1. InNbTeO5(TeO3) (Pca21), at 600 K: r²SCAN median speed of heat-carrying phonons along the lowest-κ direction 1.2 km/s, median lifetime of heat-carrying phonons along the direction of lowest thermal conductivity 1.6 ps
2. Ge1 I2 La2 (#166): r2SCAN + SOC (remark: The undoped crystal's own electrons and holes change the coefficient by 10 μV/K or more up to 10¹⁹ per cm³ at 600 K and up to 10²⁰ at 900 K, and the second set's often at heavier doping and lower temperature too. Those values, of which some even have their sign reversed, hang on the gap, and on giving electrons and holes the same relaxation time. r2SCAN usually makes a gap too narrow. HSE06 gives these bands a gap of 0.60 eV) undoped Seebeck coefficient at room temperature -475 uV/K, undoped Seebeck coefficient at 600 K -272 uV/K, undoped Seebeck coefficient at 900 K -211 uV/K
3. C1 F2 Y2 (#164): r2SCAN + SOC (remark: The undoped crystal's own electrons and holes change the coefficient by 10 μV/K or more up to 10¹⁸ per cm³ at 900 K, and the second set's often at heavier doping and lower temperature too. Those values hang on the gap, and on giving electrons and holes the same relaxation time. r2SCAN usually makes a gap too narrow. HSE06 gives these bands a gap of 1.94 eV) number density of carriers of each sign without doping at 900 K 8e+16 cm⁻³
4. Tl2Nb6VCl18 (R-3), at 300 K: r2SCAN+U grain-interior phonon thermal conductivity parallel to a at 100 nm grain size 0.34 W/mK, intragrain lattice thermal conductivity along b for a grain size of 100 nm 0.34 W/mK, phonon thermal conductivity in the c direction inside one 100 nm grain 0.38 W/mK
5. beta-MoO<sub>3</sub> (#14), at a temperature of 300 K: r²SCAN grain-interior phonon thermal conductivity parallel to a at 100 nm grain size 3.7 W/mK, intragrain lattice thermal conductivity along b for a grain size of 100 nm 3.5 W/mK, phonon thermal conductivity in the c direction inside one 100 nm grain 6.7 W/mK
6. ZrCoBi (F-43m), electrons: r2SCAN + SOC (remark: The undoped crystal's own electrons and holes change the coefficient by 10 μV/K or more up to 10¹⁹ per cm³ at 900 K, and the second set's often at heavier doping and lower temperature too. Those values hang on the gap, and on giving electrons and holes the same relaxation time. HSE06 gives these bands a gap of 1.24 eV) maximum S²σ/τ at room temperature 22 ×10¹⁰ W/(m K² s), maximum S²σ/τ at 600 K 60 ×10¹⁰ W/(m K² s), maximum S²σ/τ at 900 K 95 ×10¹⁰ W/(m K² s)
7. Al1 Be1 Na3 O8 Si2 (#18), n-type conduction: r2SCAN + SOC maximum S²σ/τ at room temperature 2.9 ×10¹⁰ W/(m K² s), maximum S²σ/τ at 600 K 8.2 ×10¹⁰ W/(m K² s), maximum S²σ/τ at 900 K 15 ×10¹⁰ W/(m K² s)
8. In1 P1 S4 (#82): r²SCAN largest phonon frequency in the Brillouin zone 581 1/cm, highest LO phonon frequency at Γ 576 1/cm, average phonon wavenumber 252 1/cm, Debye temperature θ<sub>D</sub> from the average phonon frequency 483 K, widest phononic band gap 92 1/cm, energy of zero-point lattice vibrations 46.9 meV per atom